WC gives Hg_Al (site 6 of 6) in CoCu3Al6 in P3m1 (1 of 18 replaced) a DOS within ~0.4 eV of EF of 0.214 states/eV per atom.

HSE03 predicts that In4GaNAs4 (100) in I-4 (film thickness 18.2 Å) has an electron affinity χ of 4.26 eV.

HSE06 predicts that marcasite-type RuN2 (100) (film thickness 6.1 Å) has a calculated band gap Eg of 0.00 eV.

BEEF-vdW gives FeMn3Co2Pt4 in Amm2 (remark: not the ground state) a DOS within ~0.4 eV of EF of 1.015 states/eV per atom, a near-EF spin polarization of -9.53 % and a maximum site-projected spin moment of 3.716 μB.

PBEsol gives V_Co^0 (site 2 of 6) in NbWMo2Co12 in Imm2 (32-atom supercell, referenced to the pure elements) a formation energy of 2.16 eV.

r2SCAN predicts that Mg2Pd4AuBi in R-3m has a lattice parameter a of 4.550 Å and a c-axis length of 22.84 Å.

HSE06 gives the (0001) surface of MgSnP in R-3m (9.1 Å film) an ionization energy of 3.43 eV.

PBEsol predicts that Pb_Mg (6-fold site) in SrMg5 in P6/mmm (x_Pb = 6.67%) has a DOS within ~0.4 eV of EF of 0.516 states/eV per atom.

HSE06 gives the (11-20) surface of MgCuAs in P3m1 (8.2 Å film) (remark: doubtful: it includes the strain energy of another functional's geometry) a surface energy of 0.59 J m-2.

HSE12s predicts that Nb_Si in akimotoite (MgSiO3) (1 of 8 replaced) has a calculated largest energy gap near the Fermi level of 3.918 eV, a calculated E_gap (HOMO-LUMO) of 2.662 eV, a net spin magnetic moment per cell of 1 μB and a maximum site-projected spin moment of 0.545 μB. When undoped MgSiO3 (enstatite, Pbca) is measured, the band gap is 8.8 eV (300 K, normal-incidence specular reflectance).

optPBE-vdW gives Sn_Zn in Y2ZnAl in Amm2 (1 of 6 replaced) (remark: doubtful: it includes the strain energy of another functional's geometry) a ΔE_sub of -0.78 eV.

PBEsol gives Mo (001) in Pm-3n (film thickness 3.1 Å) a surface energy of 3.15 J m-2. When Mo (bcc, Im-3m) is measured, the mean surface energy is 2.2 J/m².

HSE06+D3 predicts that a two-dimensional (2D) nanosheet of BSe in Fmm2 (2L) (remark: doubtful: the cell may not be fully relaxed) has an ionization energy of 5.93 eV.

r2SCAN predicts that Rb2CdSnTe4 in I-42m has a V/N of 37.4 Å³ per atom.

r2SCAN predicts that Pb substituting for Ga in W3Ga in Pm-3n (1 in 8) has a lattice parameter a of 4.999 Å, a mean dopant–neighbour distance over the 12 closest atoms of 2.869 Å and a relative change in mean atomic volume of 1.624 %.

PBEsol predicts that Zn_Al (13-fold site) in Ti6Ir7Al16 in Fm-3m (1 of 16 replaced) has a ΔE_sub of 1.04 eV.